Computed values

| formula | symmetry | theory | result | measured |
|---|---|---|---|---|
| TiAl3 (titanium trialuminide) | P-1, no. 2 | PBEsol | theoretical density 3.435 g/cm^3; mean nearest-neighbour distance 2.696 Å; mean interatomic distance between titanium and its 12 nearest neighbouring atoms 2.810 Å | TiAl3 (I4/mmm): density = 3.4 g/cm³ |
| BaCa2NbO9SrTa | P3m1, no. 156 | PBEsol | E_f -2.9 eV atom⁻¹ | - |